Q: What does revPBE give for trigonal ordered AlIn0.5Ga0.5O3(10-10) [P-3m1, trigonal] (thickness t = 5.4 Å)?
A: The E_vac − E_VBM is 6.06 eV.

Q: What does LAK give for SrPbHf2Si6O18 [P312] (remark: doubtful: it includes the strain energy of another functional's geometry)?
A: The enthalpy of formation is -3.22 eV atom⁻¹.

Task: estimate the PET-OMat-S (machine-learned potential) result for a neutral N vacancy (site 2 of 8) in Si5GeN8 [Pm] (28-atom cell, from the pure elements).
Answer: E_form 4.57 eV

Q: What does r2SCAN+D3(BJ)-ATM give for substitutional P on the O site (PO) in tetragonal MgO (magnesium monoxide) [I4/mmm, tetragonal] (doped at 1 in 27, biaxially strained by +0.8% in the (001) plane)?
A: The substitution energy E_sub is 10.02 eV.